Simulation summary

| crystal | functional | remark | σ of the occupied KS level of H over sites, charge -1 [eV] |
|---|---|---|---|
| interstitial H in amorphous In-Ga-Sn oxide (In:Ga:Sn = 4:1:1) | HISS | a learned potential made the glass; leaves out levels buried in the valence band | 0.22 |